GGA-PBEsol gives orthorhombic Ag4PdPt [Pmmm] a formation energy from the elements of -0.01 eV per atom.
HSE gives cubic AgCuScSi [F-43m] a bulk modulus K of 110 GPa.
WC predicts that trigonal C2SiTi [P3m1] (at 9 GPa) has a computed bandgap energy of 1.03 eV.
HSE gives cubic Nb2Ti [Fd-3m] (cell parameters taken from TiW2) a computed bandgap energy of 0.00 eV.
r²SCAN gives tetragonal N2OSr3Zn [P4/mmm] a formation energy from the elements of -1.39 eV per atom.
GGA-PBEsol gives tetragonal Cu5SSc [P4/mmm] a DOS near EF (about ±0.2 eV) of 0.515 states/eV per atom.
SCAN+rVV10 gives tetragonal AuCdCuSnTe4 [I-4] a volume per atom of 30.6 Å^3/atom.
rigid-ion Morse (force field) gives rhombohedral AlO4ScZn [R3m] an elastic constant C44 of 78.02 GPa, a Poisson's ratio from the Hill-averaged bulk and shear moduli of 0.340, a polycrystalline longitudinal elastic wave velocity vl of 8.143 km s⁻¹, an isotropic aggregate VS of 4.008 km s⁻¹ and a θD from elastic constants of 609.0 K.
r²SCAN predicts that rhombohedral Cd6HgSe3Te4 [R3m] (remark: without LO-TO splitting) has a highest-frequency Γ mode without LO–TO splitting of 189 cm⁻¹.
HSE predicts that monoclinic Br4InNa2Tl [P2/m] (+3% strain applied along the [100] axis) has a computed bandgap energy of 3.32 eV.
HSE predicts that rhombohedral calcium fluorotitanate [R-3] has a computed lowest direct band-gap energy E_dir of 7.133 eV.
rVV10 gives monoclinic S8SnTiV2 [P2/m] a volume per atom of 19.9 Å^3/atom.